Compound	Case	Theory	Remark	Result
gaseous SnCl(OH)3	name: chlorotrihydroxotin	B2GP-PLYP-D3(BJ)//ωB97X-D3(BJ)	not checked against measurements	vertical ionization energy 11.98 eV; adiabatic ionization energy 10.80 eV; vertical electron affinity 0.51 eV; adiabatic electron affinity 1.59 eV; anion vertical detachment energy 3.27 eV
gaseous Mo(NtBu)H	name: (tert-butylimido)hydridomolybdenum	B2GP-PLYP-D3(BJ)//ωB97X-D3(BJ)	not checked against measurements; spin-contaminated	vertical ionization energy 7.56 eV; adiabatic ionization energy 6.44 eV; vertical electron affinity 0.70 eV
gaseous TaCl3(OtBu)	name: (tert-butoxo)trichlorotantalum	B2GP-PLYP-D3(BJ)//ωB97X-D3(BJ)	not checked against measurements	vertical ionization energy 6.85 eV; adiabatic ionization energy 6.02 eV; vertical electron affinity 0.63 eV; adiabatic electron affinity 1.42 eV; anion vertical detachment energy 2.19 eV
gaseous FeOCl2	name: dichlorooxoiron	PBE0-D3(BJ)//ωB97X-D3(BJ)	not checked against measurements	vertical ionization energy 10.77 eV; adiabatic ionization energy (the cation is rearranged) 10.00 eV; vertical electron affinity 3.43 eV; adiabatic electron affinity 4.01 eV; anion vertical detachment energy 4.36 eV
gaseous Si(nPr)F3	name: trifluoro(propyl)silane	B2GP-PLYP-D3(BJ)//ωB97X-D3(BJ)	not checked against measurements	vertical ionization energy 11.71 eV; adiabatic ionization energy 10.55 eV
gaseous GaMe3(PMe3)	name: trimethyl(trimethylphosphine)gallium	r2SCAN-D4//ωB97X-D3(BJ)	not checked against measurements	vertical ionization energy 8.12 eV; adiabatic ionization energy 7.24 eV
gaseous GaCl2(OSiH3)	name: dichloro(siloxo)gallium	CCSD(T)//ωB97X-D3(BJ)	not checked against measurements	vertical ionization energy 11.57 eV; adiabatic ionization energy 10.44 eV; vertical electron affinity 0.37 eV; adiabatic electron affinity 1.74 eV; anion vertical detachment energy 3.22 eV
gaseous InPhCl2	name: dichloro(phenyl)indium	B2GP-PLYP-D3(BJ)//ωB97X-D3(BJ)	not checked against measurements	vertical ionization energy 9.72 eV; adiabatic ionization energy 9.38 eV; vertical electron affinity 0.36 eV; adiabatic electron affinity 1.71 eV; anion vertical detachment energy 2.74 eV
gaseous Cu(N2)	name: (dinitrogen)copper	CCSD(T)//ωB97X-D3(BJ)	not checked against measurements	vertical ionization energy 7.60 eV; adiabatic ionization energy 6.63 eV; vertical electron affinity 1.20 eV; adiabatic electron affinity 1.25 eV; anion vertical detachment energy 1.26 eV
gaseous Si(OtBu)3	name: tris(tert-butoxo)silicon	PBE0-D3(BJ)//ωB97X-D3(BJ)	not checked against measurements	vertical ionization energy 6.89 eV; adiabatic ionization energy 5.42 eV; vertical electron affinity 0.14 eV; adiabatic electron affinity 1.15 eV; anion vertical detachment energy 1.98 eV
gaseous Rh(OMe)3	name: trimethoxorhodium	CCSD(T)//ωB97X-D3(BJ)	not checked against measurements	vertical ionization energy 8.51 eV; adiabatic ionization energy 8.06 eV; vertical electron affinity 0.67 eV; adiabatic electron affinity 1.80 eV; anion vertical detachment energy 2.67 eV
gaseous Sb(vinyl)	name: vinylantimony	ωB97M-V//ωB97X-D3(BJ)	not checked against measurements	vertical ionization energy 7.83 eV; adiabatic ionization energy 7.79 eV; vertical electron affinity 1.11 eV; adiabatic electron affinity 1.17 eV; anion vertical detachment energy 1.17 eV